First-principles data

1. Cu (copper) (Fm-3m), Rh_Cu-C_i pair, 108-site supercell, pair separation 1.87 Å, 4 common host neighbors, C coordinated by 5 Cu: DFT-r2SCAN relaxation volume change ΔV_rel on pairing 0.5 Å³, maximum host-atom displacement 0.15 Å, QTAIM atomic charge q(Rh) -0.19 e, d_min(Rh-Cu) 2.53 Å, off-centre shift of rhodium relative to its lattice site 0.09 Å, QTAIM atomic charge q(C) -0.82 e